First-principles data

According to r2SCAN with spin–orbit coupling, Rh2CoMgC (space group P4/mmm) has a MAE/V of 0.42 MJ/m³ and a magnetic anisotropy energy (MAE) of 0.16 meV per magnetic atom. According to HSE06 with spin–orbit coupling, CB electrons in C11H9CuIN3O (space group P-1) has a (PF/τ)_max (600 K) of 5.7 ×10¹⁰ W/(m K² s) and a (PF/τ)_max (900 K) of 5.3 ×10¹⁰ W/(m K² s). According to r2SCAN with spin–orbit coupling, Sc2Fe3Ge (space group P63/mmc) has a Fe orbital moment for magnetization along the c axis of 0.049 μB and an orbital moment μ_L of Fe for spins parallel to the a axis of 0.045 μB. At the r2SCAN with spin–orbit coupling level, Cs2LiCr(CN)6 (dicesium lithium hexacyanochromate(III)) (space group Fm-3m) shows a MAE/V of -0.0026 MJ/m³ and a magnetic anisotropy energy (MAE) of -0.0050 meV per magnetic atom. According to r2SCAN, Sr2Pt3O8 (space group C2/m) has a polaron mass for holes of 8.2 m0. According to r2SCAN, Ga3MgBa4 (space group Pmm2) has a magnesium electric field gradient (V_zz) of -2.49 ×10²¹ V/m², an EFG asymmetry (Mg) of 0.17, an absolute value of eQV_zz/h at the magnesium nucleus of 12.0 MHz and a highest NQR transition frequency for Mg of 3.57 MHz. According to HSE06 with spin–orbit coupling, BaAu2SnSe3S (space group P1) has a thermopower of the undoped material at 600 K assuming DOS-proportional scattering of -88 μV/K. At the r2SCAN with HSE06 band edges level, Re on Ta's site in B-Ta2O5 (space group C2/c) (in the growth that favours it most) shows a defect formation enthalpy with the Fermi energy at midgap of 0.15 eV. At the r2SCAN with spin–orbit coupling level, GaCuNi4 (space group C2/m) shows a MAE/V of 0.021 MJ/m³ and a magnetic anisotropy energy (MAE) of 0.0021 meV per magnetic atom. At the r2SCAN level, ZnAgPS4 (space group I-4) shows a root-mean-square displacement of sulfur along the c axis at 298 K of 0.130 Å and an rms thermal displacement of S atoms normal to the c axis at 298 K of 0.112 Å. At the r2SCAN level, recoil-free γ-ray resonance absorption by gold-197 in AuCs3F6 (space group P4/mnc) shows an Au quadrupole splitting of -3.08 mm/s, a gold electric field gradient (V_zz) of -29.0 ×10²¹ V/m² and an EFG asymmetry (Au) of 0.00. At the r2SCAN level, Zr3CoP2 (space group P21/m) shows a net magnetization of 0.00 μB/atom. At the HSE06 with spin–orbit coupling level, p-type carriers in SnSr6O8 (space group Fm-3m) shows a thermopower S with 1e+18 carriers/cm³ at 900 K of 877 μV/K, a thermopower S with 1e+19 carriers/cm³ at 900 K of 678 μV/K, a thermopower S with 1e+20 carriers/cm³ at 900 K of 480 μV/K and a thermopower S with 1e+21 carriers/cm³ at 900 K of 286 μV/K. At the rev-vdW-DF2 level, YB6 (space group Pm-3m) shows a C12 of 31.3 GPa and a C13 of 31.3 GPa. At the HSE06 level, the point defect H(i) in B6P (boron subphosphide) (space group R-3m) shows a charge-state transition level (+/-) referenced to the VBM of 2.33 eV and a charge-state transition level (+/-) under the CBM of 0.89 eV. According to r2SCAN with HSE06 band edges, interstitial K in K3P6N11 (space group P4132) (in equilibrium with the phases into which the crystal would decompose) has an E_f(q = +1, E_F = E_VBM) of -1.64 eV.